Calculated properties

* K₂Br (P6₃/mmc), (0001) surface: r²SCAN E_vac − EF 2.9 eV
* CuMnS₂ (Pnma), (102) surface: r²SCAN γ_surf 0.5 J m-2
* NaZn₅S₅I (Pca2₁): r²SCANh ΔHf -1.1 eV atom⁻¹
* NaHf₂Al₃C₃Sb₂ (P6₃/mmc): r²SCAN magnetic moment 0.0 μ_B/atom
* Ni₃Ru₃Al₄Te₂ (P4̄m2), (001) surface, slab: large: r²SCAN H adsorption energy (r2SCAN) -0.12 eV, OOH adsorption energy using the regularized-restored SCAN (r²SCAN) functional 4.60 eV, atomic hydrogen adsorption energy minus OOH adsorption energy from the r²SCAN meta-GGA -4.72 eV
* Ti₂FeCo (Fm3̄m), (110) surface: r²SCAN γ_surf 2.4 J m-2
* ScZrCo₂Si₂ (P2₁/m): r²SCAN mass density 5.83 g/cc, formation energy ΔEcp relative to the most competing phases -4 meV atom⁻¹, cohesive energy (E_coh) 5.56 eV atom⁻¹, density of states at the Fermi level 0.23 per eV per atom
* W₂B (I4/mcm), (101) surface: r²SCAN γ_surf 3.5 J m-2
* BaLaPd₆ (P4/mmm): r²SCAN magnetic moment 0.0 μ_B/atom
* Cs₂TiW₂TeO₁₂ (C2/m), (121̄) surface: r²SCAN γ_surf 0.8 J m-2
* Cs₂PtCd (P3̄m1): GGA-PBEsol magnetic moment 0.0 μ_B/atom
* Hf2TiC2 (C2/m): r²SCAN mass density 10.16 g/cc, formation energy ΔEcp relative to the most competing phases 50 meV atom⁻¹, cohesive energy (E_coh) 7.40 eV atom⁻¹, density of states at the Fermi level 0.33 per eV per atom
* Ta₆Ga₂Ge₉As (C2), (111̄) surface: r²SCAN γ_surf 1.6 J m-2
* CuAlSi₂P₄ (I4̄): a fit to the RPA's screening (on r²SCAN's bands) reciprocal screening length 1.27 Å⁻¹
* PdPtZnPb (Cmcm): r²SCAN computed E_gap 0.0 eV
* CdBe3Te4 (I-42m): r²SCAN ΔHf -0.5 eV atom⁻¹
* In₆MoO₁₂ (R3̄): the study of doping limits (r²SCAN, against HSE06's band edges) p-type doping limit above the VBM 2.30 eV, n-type doping limit below the conduction band minimum 0.21 eV
* Lu₂Be₂SiO₇ (P4̄2₁m): r²SCAN high-frequency dielectric constant ε∞ (r2SCAN) 3.43
* Ta2Co2AlGe (P-4m2): r²SCAN (remark: the magnetic order is undecided) magnetic moment 0.1 μ_B/atom
* B4AsP3 (I-42m): r²SCAN ΔHf -0.4 eV atom⁻¹
* TlPrF₄ (Pnma): r²SCAN compression modulus 61 GPa
* Sc₂Ti₁₁Mo₈Pt₃B₂₄ (Pmmm): r²SCAN ΔHf -0.9 eV atom⁻¹
* Mn₂TaGa (Fm3̄m): r²SCAN computed E_gap 0.0 eV
* LaHgSb (Cmcm), (010) surface: r²SCAN+D4 γ_surf 0.3 J m-2
* NdFe₄B (P6/mmm): r²SCAN compression modulus 130 GPa
* LiScZr₁₅O₃₁ (P1): r²SCAN magnetic moment 0.0 μ_B/atom
* MgRhGa₂ (P2₁/c), (011) surface: learned potential, on a structure that it relaxed and DFT didn't E_ads of CO (MLIP energy and geometry, no DFT relaxation) -1.36 eV
* CuTcO₄ (P3₁21): r²SCAN+U+rVV10 ΔHf -1.3 eV atom⁻¹
* Ca4Al2Sb2Te3 (R-3m): r²SCAN+rVV10 magnetic moment 0.0 μ_B/atom
* Hf₂Ge₂PS (P4/nmm): r²SCAN magnetic moment 0.0 μ_B/atom
* Ba2As7I (P213), (110) surface: r²SCAN IP 4.4 eV
* LuScMg₄Rh₄ (Amm2): r²SCAN atomic volume 18 A^3/atom